DFT results

Calculations on the reaction C4H10O3P* + H* → BuPO3H2 at a full inhibitor layer of butylphosphonic acid (bound by BuPO3H2 + OH* → PC4H10O3* + H2O; 3.4 per nm²) on amorphous SiO₂ with 4.1 OH/nm² (1.45 nm² supercell) with transition-state theory on ωB97M-V//r2SCAN+rVV10 (remark: r2SCAN+rVV10 missed its lab check on layers' densities and losses; one patch of a glass that a learned potential made; the slab has a lower form) yield a forward activation energy from the Arrhenius equation at 250 °C of 2.33 eV and a base-10 logarithm of the forward rate constant in s⁻¹ at 250 °C of -8.8. Calculations on the formation of the PtBr(CO)⁺/Br⁻ ion pair in electron collisions with free PtBr₂(CO) molecules with CCSD(T)//ωB97X-D3(BJ) (remark: not checked against measurements) yield a reaction threshold energy from thermochemistry at 0 K of 8.43 eV. Calculations on Li in an interstitial position in m-hafnium oxide (charge +1, atom: O with 1 Li at 1.81 Å and 3 Hf at 2.11 to 2.16 Å, 1.8 Å from the defect) with r²SCAN yield a ground-state q_Bader(O) of -1.34 e and a defect-induced change in the Bader charge on oxygen of -0.05 e. Calculations on CaTiO₃ (perovskite, 8 f.u. cell, 5 Hf in place of Ti) (SG P1, 1 SQS cell, unstressed, pc axes a ≤ b ≤ c) with LDA (remark: not checked against measurements) yield a cell length a of 3.873 Å, a b-axis length of 3.876 Å, a unit cell parameter c of 3.888 Å, a formula-unit volume of 58.33 Å^3, an average inter-octahedral bond angle at the shared anions of 147.4 degrees and a maximum absolute deviation of the lattice angles α, β, γ from 90° of 1.9 degrees. With optB88-vdW//rev-vdW-DF2, we obtain for the reaction CHC* → CH* + C* on Si-terminated ZrSi2(021) (axes c < a < b) (remark: the same calculation in rev-vdW-DF2 missed its lab check) an activation energy from the adsorbed reactant of 1.14 eV. Calculations on a F-on-C substitution in 4H-silicon carbide (P6₃mc) (4H polytype, hexagonal (h) C site, neutral, 1 unpaired electron, F relaxed off the site, 1e20 defects/cm³) with HSE06 (partly with r2SCAN force constants) + T-matrix and Boltzmann transport (remark: the same calculation in r2SCAN missed its lab check; leaves out scattering by the defect's spin or reorientation; from a small supercell, whose images affect the defect strongly; rough, as a distortion around the defect is nearly unstable) yield a mode-averaged phonon-defect scattering rate at ν = 2 THz of 1.1 ns⁻¹, a mode-averaged phonon-defect scattering rate at ν = 3 THz of 13 ns⁻¹, a mode-averaged phonon-defect scattering rate at ν = 4 THz of 230 ns⁻¹, a mode-averaged phonon-defect scattering rate at ν = 6 THz of 120 ns⁻¹, a mode-averaged phonon-defect scattering rate at ν = 8 THz of 150 ns⁻¹ and a mode-averaged phonon-defect scattering rate at ν = 12 THz of 110 ns⁻¹. With LAK on r2SCAN geometries, we obtain for an O atom (bonded to 1 In, 1 Ga and 1 Zn; 2.83 Å from the defect) at an O vacancy holding one H (charge +1; as H on metal; the missing O was bonded to 2 Ga and 1 Zn; nearest metals Zn at 2.2 Å, Ga at 2.2 Å, Ga at 2.4 Å, Zn at 2.8 Å and Ga at 3.2 Å) in non-crystalline InGaZnO₄ (remark: such values missed their lab check; a learned potential made the glass) a C_Q(¹⁷O) of 4.88 MHz. With PBEsol on rescaled r2SCAN geometries, we obtain for N at a vacancy trap on the Ni sublattice of trinickel silicide (Ni₃Si) (Pm-3m) (N with 5 neighboring Ni, incl. vacancy formation, μ_N from NH₃ with H₂ released, μ_Ni from pure Ni) (remark: not checked against measurements) a solution energy E_sol excluding zero-point energy of 3.74 eV and a solution energy E_sol with r²SCAN ZPE of 3.36 eV. Calculations on a Cu-on-Al substitution in cubic aluminum phosphide (charge -2, defect conc. 1E20 cm-3, w/o free-carrier scattering) with HSE06 (partly with r2SCAN force constants) + T-matrix and Boltzmann transport (remark: the same calculation in r2SCAN missed its lab check on dopants that give free carriers) yield a mean phonon-defect scattering rate τ⁻¹ at 1 THz from the mass perturbation VM alone of 0.068 ns⁻¹, a mean phonon-defect scattering rate τ⁻¹ at 1.5 THz from the mass perturbation VM alone of 0.43 ns⁻¹, a mean phonon-defect scattering rate τ⁻¹ at 2 THz from the mass perturbation VM alone of 1.9 ns⁻¹, a mean phonon-defect scattering rate τ⁻¹ at 3 THz from the mass perturbation VM alone of 37 ns⁻¹, a mean phonon-defect scattering rate τ⁻¹ at 4 THz from the mass perturbation VM alone of 59 ns⁻¹ and a mean phonon-defect scattering rate τ⁻¹ at 6 THz from the mass perturbation VM alone of 32 ns⁻¹. With HSE06 at r2SCAN's lattice, we obtain for an O vacancy adjacent to H in an interstitial position in theta-alumina (q = -1, 3-coordinate O site, point group Cs) an average H–Al bond length over 2 bonds to the defect H of 1.600 Å. Calculations on the gas-phase dissociative ionization e⁻ + WCl2 → WCl⁺ + Cl + 2 e⁻ with PBE0-D3(BJ)//ωB97X-D3(BJ) (remark: not checked against measurements; a ground state's spin is unsure) yield a reaction threshold energy from thermochemistry at 0 K of 12.47 eV. With r²SCAN, we obtain for an O atom (bonded to 2 In and 2 Zn; 3.06 Å from the defect) at an O vacancy holding one H (charge +1; as H on metal; the missing O was bonded to 3 In and 1 Ga; nearest metals In at 2.0 Å, In at 2.2 Å, In at 2.3 Å, Ga at 2.8 Å and Zn at 3.2 Å) in amorphous phase of In-Ga-Zn-O with 3:1:2 cation stoichiometry (remark: not checked against measurements; a learned potential made the glass; without the cell's charged background, about 0.2 eV higher per unit of positive charge; with the core hole its sign may differ) an initial-state O 1s binding energy relative to the average for oxygen in the defect-free film of 0.54 eV and an initial-state O 1s core-level binding energy shift relative to the same atom in the defect-free structure of 0.02 eV.